When one HF molecule in amorphous SiO_x (x = 1.5) in a supercell of composition Si44O66 is calculated with transition-state theory on PBE0-D3(BJ) on r²SCAN+rVV10 geometries (remark: not checked against measurements; the glass is a bond-switching model; uncertain by an order of magnitude or more; a real film may be far more permeable; in some cells a lower path may be missing), the log10 of the permeability in mol/(m s Pa) (dilute gas, 200 °C, median over 5 cells) is -18.0, the log10 of the permeability in mol/(m s Pa) (dilute gas, 400 °C, median over 5 cells) is -17.1 and the log10 of the permeability in mol/(m s Pa) (dilute gas, 900 °C, median over 5 cells) is -16.2.

We ran transition-state theory on rev-vdW-DF2 on r²SCAN+rVV10 geometries on one N2 molecule in Y2Si2O7 glass (remark: not checked against measurements; a learned potential made the glass; uncertain by an order of magnitude or more; a real film may be far more permeable; in some cells a lower path may be missing) and found that its log10 of the permeability in mol/(m s Pa) (dilute gas, 25 °C, median over 5 cells) is -71.6, its log10 of the permeability in mol/(m s Pa) (dilute gas, 200 °C, median over 5 cells) is -50.9, its log10 of the permeability in mol/(m s Pa) (dilute gas, 400 °C, median over 5 cells) is -40.4 and its log10 of the permeability in mol/(m s Pa) (dilute gas, 900 °C, median over 5 cells) is -29.7.

We ran transition-state theory on r²SCAN+rVV10 on one HCl molecule in amorphous SiO2 of ordinary density, built by bond switching (at one cell's bottleneck, in a ring of 7 Si and 7 O atoms, centred 2.36 Å from the nearest atom of the undisturbed glass, closest contact H to O 1.47 Å) (remark: not checked against measurements; the glass is a bond-switching model; uncertain by an order of magnitude or more; a real film may be far more permeable) and found that its log10 of the permeability in mol/(m s Pa) (that cell's, dilute gas, 200 °C) is -26.6, its log10 of the permeability in mol/(m s Pa) (that cell's, dilute gas, 400 °C) is -23.3 and its log10 of the permeability in mol/(m s Pa) (that cell's, dilute gas, 900 °C) is -19.9.

When one Kr atom in La2Si2O7 glass (at one cell's bottleneck, in a ring of 5 La and 5 O atoms, centred 1.63 Å from the nearest atom of the undisturbed glass, closest contact Kr to O 2.67 Å) is calculated with transition-state theory on r²SCAN+rVV10 (remark: not checked against measurements; a learned potential made the glass; bonds of the glass change; a lower path may be missing; the top is approximate, as no saddle converged; uncertain by an order of magnitude or more; a real film may be far more permeable), the log10 of the permeability in mol/(m s Pa) (that cell's, dilute gas, 25 °C) is -71.8, the log10 of the permeability in mol/(m s Pa) (that cell's, dilute gas, 200 °C) is -50.6, the log10 of the permeability in mol/(m s Pa) (that cell's, dilute gas, 400 °C) is -39.8 and the log10 of the permeability in mol/(m s Pa) (that cell's, dilute gas, 900 °C) is -28.9.

When one Cl2 molecule in GeS2 glass is calculated with transition-state theory on PBE0-D3(BJ) on r²SCAN+rVV10 geometries (remark: not checked against measurements; a learned potential made the glass; for the intact gas, which may also react with the glass; uncertain by an order of magnitude or more; a real film may be far more permeable; in some cells the gas reacts beyond the saddle, or the barrier is only a lower bound for its path, or one of the path's saddles is unconfirmed, so the barrier may be too low), the log10 of the permeability in mol/(m s Pa) (dilute gas, 200 °C, median over 5 cells) is -21.8 and the log10 of the permeability in mol/(m s Pa) (dilute gas, 400 °C, median over 5 cells) is -20.0.

We ran transition-state theory on r²SCAN+rVV10 on one Kr atom in MgAl2O4 glass (remark: not checked against measurements; a learned potential made the glass; uncertain by an order of magnitude or more; a real film may be far more permeable; in some cells a lower path may be missing, or the top is approximate, as no saddle converged) and found that its log10 of the permeability in mol/(m s Pa) (dilute gas, 25 °C, median over 5 cells) is -110.7, its log10 of the permeability in mol/(m s Pa) (dilute gas, 200 °C, median over 5 cells) is -75.2 and its log10 of the permeability in mol/(m s Pa) (dilute gas, 400 °C, median over 5 cells) is -57.1.

We ran transition-state theory on rev-vdW-DF2 on r²SCAN+rVV10 geometries on one CO2 molecule in As2Se3 glass (remark: not checked against measurements; a learned potential made the glass; uncertain by an order of magnitude or more; a real film may be far more permeable; in some cells a lower path may be missing, or the top is approximate, as no saddle converged) and found that its log10 of the permeability in mol/(m s Pa) (dilute gas, 25 °C, median over 5 cells) is -29.3, its log10 of the permeability in mol/(m s Pa) (dilute gas, 200 °C, median over 5 cells) is -24.2 and its log10 of the permeability in mol/(m s Pa) (dilute gas, 400 °C, median over 5 cells) is -21.5.

We ran transition-state theory on r²SCAN+rVV10 on one HF molecule in borosilicate glass with four B to 15 Si (modelled as Si30B8O72) (remark: not checked against measurements; the glass is a bond-switching model; may hold only below about 10^3 Pa; uncertain by an order of magnitude or more; a real film may be far more permeable; in some cells one of the path's saddles is unconfirmed, so the barrier may be too low) and found that its log10 of the permeability in mol/(m s Pa) (dilute gas, 25 °C, median over 5 cells) is -15.6.

When one NH3 molecule in borophosphosilicate glass with a 3:2:14 molar ratio of boron to phosphorus to silicon (model composition Si28B6P4O75) (at one cell's bottleneck, in a ring of 9 Si, 1 B, 2 P and 12 O atoms, centred 2.25 Å from the nearest atom of the undisturbed glass, closest contact H to O 2.10 Å) is calculated with transition-state theory on r²SCAN+rVV10 (remark: not checked against measurements; the glass is a bond-switching model; the barrier is only a lower bound for its path; a lower path may be missing; uncertain by an order of magnitude or more; a real film may be far more permeable), the log10 of the permeability in mol/(m s Pa) (that cell's, dilute gas, 200 °C) is -16.4, the log10 of the permeability in mol/(m s Pa) (that cell's, dilute gas, 400 °C) is -15.8 and the log10 of the permeability in mol/(m s Pa) (that cell's, dilute gas, 900 °C) is -15.0.

When one H2 molecule in Zr2Al2O7 glass (at one cell's bottleneck, in a ring of 2 Al, 3 Zr and 5 O atoms, centred 1.23 Å from the nearest atom of the undisturbed glass, closest contact H to O 1.71 Å) is calculated with transition-state theory on r²SCAN+rVV10 (remark: not checked against measurements; a learned potential made the glass; bonds of the glass change; for the intact gas, which may also react with the glass; one of the path's saddles is unconfirmed, so the barrier may be too low; a lower path may be missing; uncertain by an order of magnitude or more; a real film may be far more permeable), the log10 of the permeability in mol/(m s Pa) (that cell's, dilute gas, 25 °C) is -53.9, the log10 of the permeability in mol/(m s Pa) (that cell's, dilute gas, 200 °C) is -39.0 and the log10 of the permeability in mol/(m s Pa) (that cell's, dilute gas, 400 °C) is -31.5.

We ran transition-state theory on r²SCAN+rVV10 on one He atom in amorphous Y2O3 (remark: not checked against measurements; a learned potential made the glass; uncertain by an order of magnitude or more; a real film may be far more permeable; in some cells counted from a lower form of the glass) and found that its log10 of the permeability in mol/(m s Pa) (dilute gas, 25 °C, median over 5 cells) is -38.2, its log10 of the permeability in mol/(m s Pa) (dilute gas, 200 °C, median over 5 cells) is -29.1 and its log10 of the permeability in mol/(m s Pa) (dilute gas, 400 °C, median over 5 cells) is -24.5.

We ran transition-state theory on r²SCAN+rVV10 on one NH3 molecule in hydrogenated amorphous silicon (a-Si:H) containing 10% hydrogen (H12Si108 supercell) (at one cell's bottleneck, in a ring of 16 Si atoms, centred 0.81 Å from the nearest atom of the undisturbed glass, closest contact H to H 1.64 Å) (remark: not checked against measurements; a learned potential made the glass; for the intact gas, which may also react with the glass; uncertain by an order of magnitude or more; a real film may be far more permeable) and found that its log10 of the permeability in mol/(m s Pa) (that cell's, dilute gas, 200 °C) is -28.2 and its log10 of the permeability in mol/(m s Pa) (that cell's, dilute gas, 400 °C) is -24.5.

When one HCl molecule in TiSi2O6 glass (at one cell's bottleneck, in a ring of 3 Ti, 4 Si and 7 O atoms, centred 2.14 Å from the nearest atom of the undisturbed glass, closest contact H to O 1.67 Å) is calculated with transition-state theory on r²SCAN+rVV10 (remark: not checked against measurements; a learned potential made the glass; may hold only below about 10^5 Pa; for the intact gas, which may also react with the glass; uncertain by an order of magnitude or more; a real film may be far more permeable), the log10 of the permeability in mol/(m s Pa) (that cell's, dilute gas, 25 °C) is -34.0.

When one Kr atom in Sc2O3 glass (at one cell's bottleneck, in a ring of 4 Sc and 4 O atoms, centred 1.62 Å from the nearest atom of the undisturbed glass, closest contact Kr to O 2.41 Å) is calculated with transition-state theory on r²SCAN+rVV10 (remark: not checked against measurements; a learned potential made the glass; bonds of the glass change; a lower path may be missing; uncertain by an order of magnitude or more; a real film may be far more permeable), the log10 of the permeability in mol/(m s Pa) (that cell's, dilute gas, 25 °C) is -116.9, the log10 of the permeability in mol/(m s Pa) (that cell's, dilute gas, 200 °C) is -79.1 and the log10 of the permeability in mol/(m s Pa) (that cell's, dilute gas, 400 °C) is -59.9.

When one NH3 molecule in amorphous Si4O5N2 (at one cell's bottleneck, in a ring of 7 Si, 3 N and 4 O atoms, centred 1.95 Å from the nearest atom of the undisturbed glass, closest contact H to O 2.32 Å) is calculated with transition-state theory on r²SCAN+rVV10 (remark: not checked against measurements; a learned potential made the glass; uncertain by an order of magnitude or more; a real film may be far more permeable), the log10 of the permeability in mol/(m s Pa) (that cell's, dilute gas, 200 °C) is -22.3, the log10 of the permeability in mol/(m s Pa) (that cell's, dilute gas, 400 °C) is -20.1 and the log10 of the permeability in mol/(m s Pa) (that cell's, dilute gas, 900 °C) is -17.7.

When one Ar atom in SnO2 glass is calculated with transition-state theory on PBE0-D3(BJ) on r²SCAN+rVV10 geometries (remark: not checked against measurements; a learned potential made the glass; uncertain by an order of magnitude or more; a real film may be far more permeable; in some cells a lower path may be missing, or what the saddle joins is unconfirmed, or the top is approximate, as no saddle converged), the log10 of the permeability in mol/(m s Pa) (dilute gas, 25 °C, median over 5 cells) is -101.2, the log10 of the permeability in mol/(m s Pa) (dilute gas, 200 °C, median over 5 cells) is -69.1 and the log10 of the permeability in mol/(m s Pa) (dilute gas, 400 °C, median over 5 cells) is -52.9.